Simulation summary

Rb2Se (Fdd2), on the lattice of Cs2Se | r²SCAN | mean clamped-ion dielectric constant 3.252 | orientationally averaged refractive index in the long-wavelength limit 1.803
monoclinic ScSbSe3 (P21/m) | PBEsol (remark: doubtful) | mean clamped-ion dielectric constant 13.31 | average lattice thermal conductivity at 300 K 1.885 W/m·K | isotopically pure lattice thermal conductivity κ_pure at 300 K, averaged over x, y and z 1.893 W/m·K | orientationally averaged refractive index in the long-wavelength limit 3.649
monoclinic Ba4Zn2AsP3 (Cm) | PBEsol (remark: doubtful) | mean clamped-ion dielectric constant 10.43 | orientationally averaged refractive index in the long-wavelength limit 3.230
monoclinic ScBS3 (C2/m) | PBEsol (remark: doubtful) | mean clamped-ion dielectric constant 9.747 | orientationally averaged refractive index in the long-wavelength limit 3.122
tetragonal RbMg4SbBi2 (P4/mmm) | PBEsol (remark: doubtful: two programs disagree under PBEsol) | mean clamped-ion dielectric constant 10.94 | orientationally averaged refractive index in the long-wavelength limit 3.307
orthorhombic barium calcium zinc arsenide (BaCaZnAs2) (Cmc21) | PBEsol (remark: doubtful) | mean clamped-ion dielectric constant 11.71 | average lattice thermal conductivity at 300 K 2.242 W/m·K | isotopically pure lattice thermal conductivity κ_pure at 300 K, averaged over x, y and z 2.257 W/m·K | orientationally averaged refractive index in the long-wavelength limit 3.422
BaMgOS (P63mc) | AK13 | mean clamped-ion dielectric constant 3.357 | orientationally averaged refractive index in the long-wavelength limit 1.832 | signed birefringence (nε − nω) -0.075
monoclinic PbMg3TeSSe2 (Cm) | r²SCAN | mean clamped-ion dielectric constant 5.596 | orientationally averaged refractive index in the long-wavelength limit 2.366
CsTlInNbTe4 (I222) | PBEsol (remark: doubtful) | mean clamped-ion dielectric constant 9.647 | orientationally averaged refractive index in the long-wavelength limit 3.106
tetragonal aluminum telluride (Al2Te5) (I4/m) | r2SCAN+D4 | mean clamped-ion dielectric constant 10.85 | orientationally averaged refractive index in the long-wavelength limit 3.294
orthorhombic GeN (Pnnm) | LDA (remark: doubtful) | mean clamped-ion dielectric constant 6.779 | orientationally averaged refractive index in the long-wavelength limit 2.604
monoclinic BiSbV2O8 (P2), (100) biaxial strain, ε = +4.5% | PBEsol | mean clamped-ion dielectric constant 4.389 | orientationally averaged refractive index in the long-wavelength limit 2.095
monoclinic thallium lithium zinc oxide (TlLiZn3O4) (Cm) | r2SCAN+D4 | mean clamped-ion dielectric constant 5.130 | orientationally averaged refractive index in the long-wavelength limit 2.265
Cd2ZnSeTe2 (Cm) | PBEsol (remark: doubtful) | mean clamped-ion dielectric constant 8.808 | average lattice thermal conductivity at 300 K 4.964 W/m·K | isotopically pure lattice thermal conductivity κ_pure at 300 K, averaged over x, y and z 5.040 W/m·K | orientationally averaged refractive index in the long-wavelength limit 2.968
rhombohedral Cd4MgS4Se (R3m), (11-20) biaxial strain, ε = +0.8% | r²SCAN (remark: doubtful) | mean clamped-ion dielectric constant 5.296 | orientationally averaged refractive index in the long-wavelength limit 2.301
rhombohedral silver calcium tin chloride (Ag2CaSnCl6) (R3) | AK13 | mean clamped-ion dielectric constant 3.198 | orientationally averaged refractive index in the long-wavelength limit 1.788 | signed birefringence (nε − nω) -0.020